First-principles data

According to HSE06, SrAg2SnS3Se [P21] has an optical transition energy (median) of 5.989 eV.
At the r2SCAN level, silver aluminum selenide [P$\bar{4}$m2] (+1.5% (001) biaxial strain) shows an optical transition energy (median) of 5.828 eV, a strain-induced change in total energy of 2.199 meV per atom and a mean in-plane stress σ$_{∥}$ (positive = tensile) of 0.964 GPa.
At the SG4 level, CrAgLiO$_{4}$ [I$\bar{4}$] shows an optical transition energy (median) of 4.259 eV.
At the r2SCAN level, CdNa$_{2}$Br$_{4}$ [Cmmm] shows an optical transition energy (median) of 8.835 eV.
According to r2SCAN, Bi$_{2}$Ge$_{2}$O$_{7}$ [C2/m] has an optical transition energy (median) of 7.272 eV.
At the PBEsol level, Sr2HfPtO6 [Fm-3m] (at 2.5 GPa) shows an optical transition energy (median) of 7.142 eV.
At the r2SCAN+D3(BJ) level, AgAuS [Ima2] shows an optical transition energy (median) of 4.010 eV.
At the r2SCAN level, AgNbWO6 [P-421m] shows an optical transition energy (median) of 5.750 eV.
According to r2SCAN, Nb$_{3}$TaNa$_{4}$N$_{8}$ [P$\bar{4}$] has an optical transition energy (median) of 5.527 eV.
At the r2SCAN level, Ga$_{2}$GeS$_{5}$ [Cmcm] shows an optical transition energy (median) of 5.019 eV.
According to r2SCAN+D3(BJ), SnS2 [P-6m2] has an optical transition energy (median) of 5.695 eV.
At the PBEsol level, CsScSe$_{2}$O$_{8}$ [P$\bar{3}$m1] (lattice fixed to that of ScTlSe$_{2}$O$_{8}$) shows an optical transition energy (median) of 9.351 eV.
At the BEEF-vdW level, bismuth trifluoride [P6$_{3}$/mmc] shows an optical transition energy (median) of 7.666 eV.
According to r2SCAN, Sc$_{4}$TeSe$_{5}$ [C2] has an optical transition energy (median) of 3.724 eV.
At the MVS level, Hg$_{4}$Se$_{3}$S [Pm] shows an optical transition energy (median) of 5.106 eV.
At the r2SCAN level, W$_{2}$ScNaO$_{8}$ [P$\bar{3}$m1] (lattice fixed to that of NaAlW$_{2}$O$_{8}$) shows an optical transition energy (median) of 8.362 eV.
At the r2SCAN+rVV10 level, SiC2N4 [Pn-3m] (+2.4% biaxial strain in the (111) plane) shows an optical transition energy (median) of 6.999 eV, a strain-induced change in total energy of -4.420 meV per atom and a mean in-plane stress σ$_{∥}$ (positive = tensile) of -0.428 GPa.
At the PBEsol level, SrN6 [P21/m] (+1% uniaxial strain along [100]) shows an optical transition energy (median) of 5.688 eV, a strain-induced change in total energy of 0.200 meV per atom and a uniaxial stress σ (positive in tension) of 0.637 GPa.
According to r2SCAN+rVV10, Pb$_{2}$Cd$_{2}$SeTe$_{3}$ [Amm2] has an optical transition energy (median) of 3.880 eV.
According to r2SCAN, cubic double perovskite strontium aluminum tantalate (-1% axial strain in the [110] direction) has an optical transition energy (median) of 9.798 eV, a strain-induced change in total energy of 1.234 meV per atom and a uniaxial stress σ (positive in tension) of -3.127 GPa.
At the r2SCAN+D3(BJ) level, C3H3BrO2 [Cmc21] (at 4 GPa) shows an optical transition energy (median) of 8.562 eV.
According to HSE06+BSE, ZnCdTe$_{2}$ [P$\bar{4}$m2] (+1% axial strain in the [110] direction) has an optical transition energy (median) of 3.969 eV.
At the PBEsol level, ZnSr$_{2}$AsPO$_{8}$ [R3m] shows an optical transition energy (median) of 9.644 eV.
At the PBEsol level, HgAg$_{2}$SiS$_{4}$ [Pmn2$_{1}$] (-3% (001) biaxial strain) shows an optical transition energy (median) of 4.723 eV, a strain-induced change in total energy of 10.89 meV per atom and a mean in-plane stress σ$_{∥}$ (positive = tensile) of -2.457 GPa.
According to r2SCAN, Al$_{4}$InAs$_{4}$Sb [I$\bar{4}$m2] (at 2 GPa) has an optical transition energy (median) of 4.544 eV.
According to PBEsol, ReRb$_{3}$O$_{4}$ [Imm2] (+1.2% axial strain in the [001] direction) has an optical transition energy (median) of 6.735 eV, a strain-induced change in total energy of 0.170 meV per atom and a uniaxial stress σ (positive in tension) of 0.309 GPa.
According to mTASK, KCN [Cc] has an optical transition energy (median) of 14.07 eV.
According to r2SCAN, BaGeAs$_{2}$O$_{8}$ [C2/m] (-1.6% (001) biaxial strain) has an optical transition energy (median) of 10.91 eV, a strain-induced change in total energy of 5.022 meV per atom and a mean in-plane stress σ$_{∥}$ (positive = tensile) of -3.283 GPa.
At the HLE17 level, CaNbVO6 [P-1] (P-1 order with 67% unlike pairs) shows an optical transition energy (median) of 5.794 eV.
At the HSE06+BSE level, trigonal Se [P3121] (+4.5% shear strain between [11-20] and [0001]) shows an optical transition energy (median) of 3.663 eV.
At the HSE06+BSE level, LuBiC3N6 [R3] (remark: doubtful) shows an optical transition energy (median) of 5.018 eV.
According to HSE06, HfSi$_{3}$C$_{4}$ [Amm2] (ordered Pm structure) has an optical transition energy (median) of 6.921 eV and an energy per atom referenced to the Amm2 atomic arrangement of -0.001 meV per atom.